hybrid DFT (HSE06) predicts that Hg on Ga's site in InGaZnO4 (P2/m) (with its cations ordered, in its lowest form at each charge) (remark: not checked against measurements) has a trap level E_t − E_v (+/0) of 0.41 eV, a shift per unit pressure of the (+1/0) defect level measured from the valence band edge, E_T − E_V of 0 meV/GPa and a pressure coefficient of the depth of the (+1/0) charge transition level below the conduction band edge of 23 meV/GPa.